First-principles data

Formula; System; Theory; Remark; Result
hydroxylated α-Al2O3(0001) slab carrying 15.3 bridging OH groups per square nanometer of surface; "Hf atom (in a molecule with no bond to the surface; bonded to 4 N) of intact adsorbed Hf(NEtMe)4, θ = 0.73 nm⁻²"; r2SCAN ΔSCF on r2SCAN+rVV10 geometries; "not checked against measurements; less sure for a transition metal in a compound"; "Hf 4f7/2 XPS chemical shift vs. Hf bonded to 4 N in TEMAHf vapor -0.31 eV; initial-state part of the Hf 4f7/2 binding-energy shift relative to Hf bonded to 4 N in gaseous Hf(NEtMe)4 0.36 eV; Hf 4f7/2 final-state shift ΔEfs, referenced to Hf bonded to 4 N in the free Hf(NEtMe)4 molecule -0.67 eV"
Ge(100)-2×1 with the dangling bond of every dimer atom saturated by one H; etch step (*Ge)2(*GeH)Ge• + CH2F2(g) → (*Ge)2(*GeH)GeF + CH2F(g) (the dangling bond taking F from CH2F2), 1.28 nm² supercell; transition-state theory on rev-vdW-DF2//r2SCAN+rVV10; "r2SCAN+rVV10 missed its lab check on barriers; semilocal DFT tends to lower or remove radicals' barriers"; "common logarithm of the rate in s⁻¹ per empty site for crossing the barrier from the gas at 1 Torr and 25 °C -11.4; common logarithm of the rate in s⁻¹ per empty site for crossing the barrier from the gas at 1 Torr and 250 °C -5.1; common logarithm of the rate in s⁻¹ per empty site for crossing the barrier from the gas at 1 Torr and 600 °C -1.5; base-10 logarithm of the first-order rate constant in s⁻¹ for reaction of the adsorbed reactant at 25 °C -3.9; base-10 logarithm of the first-order rate constant in s⁻¹ for reaction of the adsorbed reactant at 250 °C 3.3"
clean hexagonal La2O3(0001); F atom (bonded to 3 La of the surface) of reacted SF6 (split into F4S (on La) and 2 × F (on La)), θ = 0.83 nm⁻²; r2SCAN on r2SCAN+rVV10 geometries; other products may be lower; initial-state Bader charge of F (no core hole) -0.81 e
a-InGaO (In:Ga = 3:1); "Ga atom (bonded to 5 O; 3.76 Å from the defect) at an O vacancy (charge 0; the missing O was bonded to 3 In and 1 Ga; nearest metals In at 1.8 Å, In at 2.0 Å, Ga at 2.1 Å, In at 2.7 Å and Ga at 3.7 Å)"; DFT-r2SCAN; "such values missed their lab check; a learned potential made the glass; it may ionize in a larger cell"; "NQCC C_Q for Ga-71 9.0 MHz; asymmetry parameter of the nuclear quadrupole interaction 0.03"